Task: estimate the optB88-vdW on rev-vdW-DF2 geometries result for an ordered monolayer of the alkyne C14H26 (R-C≡CH → RCC* + ½ H2, R = dodecyl) on clean TiN(100) surface (molecular coverage 4.48 nm⁻², 2 per periodic cell) (remark: this kind of calculation missed its lab check; such changes were mostly too negative; noisy by about 0.05 eV).
Answer: change in work function on coating 0.70 eV

Task: estimate the HSE result for Y-doped, O-deficient tetragonal Hf0.5Zr0.5O2 (P42/nmc) with Y on 12.5% of cation sites and compensating vacancies on 3.12% of O sites (relaxed lattice parameters and positions (zero stress), one Hf14Zr14Y4O62 SQS, no configurational averaging) (remark: not checked against measurements; the tetragonal cell is distorted, and is tetragonal only on average).
Answer: calculated band gap (counting any defect levels) 5.7 eV

Q: What does ωB97M-V/SMD//B3LYP-D4 give for the second intermediate in the aqueous cleavage of the Si-Si bond of Si(OH)3-SiH3 (a cluster model of silicon) by water (helped by F⁻) (3 further explicit waters, etchant at 1 mol/L, associative path; at this point: with the bond broken and a new group on the center)?
A: The intrinsic atomic orbital charge on the central Si is 1.94 e and the intrinsic atomic orbital charge on the leaving Si is -0.27 e.

Task: estimate the ωB97M-V/SMD//B3LYP-D4 with no outer waters result for the aqueous conversion of [Zr(C5H7O2)(OH)3(H2O)] (distorted octahedral, singlet, ligand bound by 2 carbonyl O) to [Zr(C5H7O2)(OH)3] (trigonal bipyramidal, singlet, ligand bound by 2 carbonyl O) (balanced by liquid water; ligand, in any protonation state: acetylacetonate) (remark: not checked against measurements).
Answer: standard Gibbs energy change at 25 °C 20.5 kJ/mol

Q: What does r²SCAN give for a free-standing 1.17 nm thick (10-10) film of Ru (space group P63/mmc) (10 atomic layers, both faces Ru-terminated and cut 0.78 Å above the next layer, with 8.7 N atoms/nm² adsorbed in an ordered layer on the top face, 300 K, current along [1-210]) (remark: not checked against measurements; magnetic here, unlike the bulk, perhaps spuriously; functionals differ widely on its moments)?
A: The ballistic conductance per width (Fermi level shifted by -0.2 eV) is 16.6 G₀/nm, the ballistic conductance per width (Fermi level shifted by -0.1 eV) is 17.1 G₀/nm, the ballistic conductance per width (Fermi level shifted by +0.1 eV) is 18.2 G₀/nm and the ballistic conductance per width (Fermi level shifted by +0.2 eV) is 19.0 G₀/nm.

Task: estimate the PBE0-D3(BJ)//ωB97X-D3(BJ) result for the gas-phase reaction Al(CH3CH(CH3)O)(CH3)2 + Si(OH)(OSiH3)3 → Al(CH3)2(OH) + Si(OSiH3)3(OCH(CH3)2) (second reactant: a molecular model of a lone silanol; surface modeled: silica) (remark: not checked against measurements).
Answer: reaction enthalpy at 298 K -8.0 kJ/mol

Q: What does LAK on r2SCAN geometries give for a Zn atom (bonded to 4 O at 1.90 to 2.12 Å) in amorphous InGaZnO4 quenched at 3 K/ps (quenched structure 7, no defects) (remark: such values missed their lab check; a learned potential made the glass)?
A: The quadrupole coupling C_Q of ⁶⁷Zn is 23.5 MHz.

Q: What does r²SCAN give for an osmium substitutional on silicon in quartz (silicon dioxide) (space group P3221, trigonal) (minimum-energy configuration at every charge state) (remark: the spin is unsure; not checked against measurements)?
A: The transition level above valence band (0/-1) is 3.76 eV, the pressure coefficient of the transition level's height above the valence band (0/-1) is 46 meV/GPa and the pressure coefficient of the transition level's depth below the conduction band (0/-1) is 48 meV/GPa.

Task: estimate the B2GP-PLYP-D3(BJ)//ωB97X-D3(BJ) result for the gas-phase dissociative electron attachment e⁻ + Rh(MeCp)(C4H6) → Rh(MeCp)⁻ + 1,3-C4H6 (ligand: butadiene) (remark: not checked against measurements).
Answer: thermochemical threshold energy at 0 K 3.22 eV

Q: What does HSE give for O_i defect in amorphous In-Ga-Zn oxide, cation ratio In:Ga:Zn = 2:1:2 (at a site where it rests at charge 0 as a peroxide ion, with O bonded to Ga at 1.93 Å, In at 2.32 Å, In at 2.50 Å, and O bonded to Ga at 1.99 Å, Zn at 2.05 Å, Fermi level at the conduction band minimum, against ½O2) (remark: a learned potential made the glass; not checked against measurements, and a related check on crystals missed; a single hole may be bound too weakly; one site in one model; includes a lasting rearrangement of the glass)?
A: The formation energy (charge -1) is 0.67 eV.

Task: estimate the LAK result for W on Al's site in a stack of amorphous Al2O3 between W(110) electrodes with 6.2 more O per nm² (2.4 Å from the electrode's outer plane at interface 1, at a site bonded to 4 O, 8.8×10¹³ per cm²) (remark: one site in one model; includes another atom's leaving its site; not checked against measurements).
Answer: formation energy at the electrode's Fermi level (against bcc W and fcc Al) 5.34 eV

Task: estimate the HSE result for a complex of substitutional In_B and a neighboring H adatom in an isolated h-BN monolayer (remark: such sites, shapes and spins missed their lab check).
Answer: distance from the In atom to its nearest neighbour, N (charge 0) 2.08 Å, Bader charge of the In atom (charge 0) 1.15 e, distance from the H atom to its nearest neighbour, N (charge 0) 1.01 Å, Bader charge of the H atom (charge 0) 0.44 e, net spin moment (charge -1) 0.0 μB and distance from the In atom to its nearest neighbour, N (charge -1) 2.25 Å

Q: What does r2SCAN+rVV10 give for (Y, Ta) co-doped SrTiO3 perovskite (1 Y and 1 Ta on Ti sites per 4 f.u.) (lowest-energy configuration found, zero stress, space group P1, pseudocubic axes with a ≤ b ≤ c) (remark: this method missed its lab check; the cell is polar, so this may be a frozen ferroelectric's response; omits the quantum motion that keeps real SrTiO3 non-polar)?
A: The soft-mode frequency along a is 69 cm-1, the soft-mode frequency along b is 163 cm-1, the soft-mode frequency along c is 90 cm-1, the soft-mode share of the ionic permittivity along a is 0.34, the soft-mode share of the ionic permittivity along b is 0.13 and the soft-mode share of the ionic permittivity along c is 0.14.

Task: estimate the r2SCAN+rVV10 result for a free-standing Hf0.5Zr0.5O2 slab (parent phase: tetragonal P42/nmc, orientation: (110), cation layers: 4) (indexed on a 3.6 × 3.6 × 5.2 Å cell, Hf and Zr in alternate planes, in-plane lattice relaxed, with areas as cut, bare, held to its symmetry) (remark: not checked against measurements; keeps its phase only while its symmetry is held).
Answer: surface energy (mean of both faces) 2.3 J/m², energy relative to the bulk monoclinic (P21/c) phase 1044.1 meV per cation and magnitude of the difference between its faces' vacuum levels 0.00 eV

Task: estimate the harmonic transition-state theory on RPBE//rev-vdW-DF2 result for SiCl3I(ads) → SiCl3(ads) + I(ads) on Si-terminated NiSi2(111).
Answer: log10 of the backward rate constant in s⁻¹ (300 °C, per site at unit coverages) -2.6 and log10 of the reaction probability per collision from the gas (300 °C) -13.3

Task: estimate the CCSD(T)//ωB97X-D3(BJ) result for the gas-phase protolysis MoF6 + HCl → MoClF5 + HF (remark: the same calculation in ωB97M-V missed its lab check on transition metals' reaction enthalpies).
Answer: reaction enthalpy at 298 K 25.5 kJ/mol

Task: estimate the ωB97X-D3(BJ) result for gaseous RuHF3⁻ (quartet, anion of: trifluorohydridoruthenium).
Answer: Ru-H distance 1.630 Å, shortest Ru-F distance (center to ligand) 1.899 Å, longest Ru-F distance (center to ligand) 1.981 Å, smallest F-Ru-F angle 93 degrees, largest F-Ru-F angle 171 degrees and smallest F-Ru-H angle 89 degrees

Q: What does B3LYP-D4/C-PCM give for the aqueous Si-Si bond oxidation reaction Si(SiH3)F2-SiH3 + Cl2 (cluster model of silicon) (stepwise oxidation mechanism, 3 additional explicit waters, etchant concentration 1 mol/L) (remark: this method missed its lab check)?
A: The Gibbs energy rise at 25 °C (between the two points that set ωB97M-V's barrier) is 69.8 kJ/mol.

Task: estimate the rev-vdW-DF2 result for the reaction TiCl4* → TiCl3* + Cl* on Si-terminated C54-TiSi2(111) precovered with 5.9 Cl per nm² (1.36 nm² cell) (remark: this method missed its lab check on clean surfaces' barriers; the surface itself rearranges; the layer rearranges into a higher form than its reference, and a lower one may exist).
Answer: activation barrier from the adsorbed reactant 0.66 eV

Q: What does optB86b-vdW on r2SCAN geometries give for a tin substitutional on ruthenium in RuAl (ruthenium aluminide) (space group Pm-3m, cubic) (remark: not checked against measurements; may not be converged with the cell's size)?
A: The solution energy (against bulk Sn and bulk Ru) is 1.21 eV.

Task: estimate the DFT-LDA result for wurtzite AlN with B on 4.17% of the cation sites ((0001) film at -1% biaxial strain, one quasi-random Al46B2N48 cell) (remark: the same calculation in HSE06 missed its lab check).
Answer: calculated band gap (counting any defect levels) 4.6 eV

Q: What does r²SCAN give for an interstitial Na in p-OSG (SiCOH), CH3/Si = 2/3 (q = +1, cell-to-cell mean) (remark: the glass is a bond-switching model; a saddle is unconfirmed)?
A: The Bader charge of Na (at the transition state of migration) is 0.93 e, the net spin moment (at the transition state of migration) is 0 μB, the distance from Na to its nearest atom (at the transition state of migration) is 2.32 Å and the strain energy of the glass (at the transition state of migration) is 0.47 eV.

Task: estimate the ωB97M-V//ωB97X-D3(BJ) result for the gas-phase dissociation Si(OMe)3(OEt)⁺ → Si(OMe)2(OEt)⁺ + OCH3 (remark: not checked against measurements).
Answer: dissociation energy at 0 K 1.75 eV

Q: What does DFT-LDA give for wurtzite-structure ZnO with 16.7% of its cation sites occupied by Mg (film orientation (0001), -3% biaxial strain, Zn40Mg8O48 simulation cell, one quasi-random structure) (remark: not checked against measurements)?
A: The electromechanical coupling kt² is 4.5 %.

Task: estimate the r2SCAN+rVV10 result for a 4-layer stack of MoSi2N4 in AbBcBbA BcCaCcB AbBcBbA BcCaCcB stacking (stacking listed bottom to top, anions in uppercase) (remark: not checked against measurements).
Answer: interlayer binding energy (per interface) 26.80 meV/Å², electrostatic potential step (vacuum above minus below) 130.2 mV and out-of-plane 2D polarization (positive upward) 1.153 pC/m

Task: estimate the B3LYP-D4/C-PCM result for the second intermediate in the aqueous cleavage of the Si-Si bond of SiH2(OH)-SiF3 (a cluster model of silicon) by HF (3 further explicit waters, etchant at 1 mol/L, associative path; at this point: with the bond broken and a new group on the center).
Answer: Si-Si distance (bond to the leaving group) 4.788 Å, Si-F distance (new bond) 1.623 Å and angle between the new bond and the bond to the leaving group 80 degrees

Q: What does detailed balance with unit sticking on r2SCAN+rVV10//rev-vdW-DF2 give for cyclic C(CH2CH3)CH2CH2CHCHCH adsorbed on the Mo(321) surface (remark: the same calculation in rev-vdW-DF2 missed its lab check on binding energies)?
A: The log10 of the desorption rate constant in s⁻¹ (200 °C) is -17.7, the log10 of the desorption rate constant in s⁻¹ (300 °C) is -11.4 and the log10 of the desorption rate constant in s⁻¹ (400 °C) is -6.9.

Task: estimate the B2GP-PLYP-D3(BJ)//ωB97X-D3(BJ) result for the gas-phase dissociative ionization e⁻ + Ge(allyl)Cl3 → GeCl3⁺ + allyl + 2 e⁻ (remark: not checked against measurements).
Answer: thermochemical threshold energy at 0 K 11.20 eV

Q: What does r²SCAN give for a defect pair of a native carbon interstitial and hydrogen at an interstitial site in C (carbon) (space group Fd-3m, cubic) (Cs-symmetric defect, net charge -1)?
A: The bond length C-H (at the defect) is 1.012 Å and the net spin moment is 0 μB.

Q: What does a collision-limit estimate on CCSD(T)//PBE0-D3(BJ) give for the gas-phase reaction [AlCl2(SH)]2 → 2 AlCl2(SH) (remark: not checked against measurements)?
A: The log10 of an upper bound on the high-pressure rate constant in s⁻¹ (200 °C) is 2.2, the log10 of an upper bound on the high-pressure rate constant in s⁻¹ (300 °C) is 5.4 and the log10 of an upper bound on the high-pressure rate constant in s⁻¹ (400 °C) is 7.6.

Task: estimate the CCSD(T)//ωB97X-D3(BJ) result for the reaction InCl2(AsH3)(g) → InCl2(g) + AsH3(g) (remark: not checked against measurements).
Answer: bond dissociation energy at 0 K 0.33 eV

Q: What does r2SCAN on HSE06 geometries give for a carbon substitutional on silicon in beta-silicon nitride (charge -1, spin 1/2, about C1 symmetry, nucleus: C with 3 N at 1.44 to 1.46 Å, part of the defect and with the most spin) (remark: this charge is never the stable one)?
A: The net spin on the atom (in its Voronoi cell) is 0.650 electrons.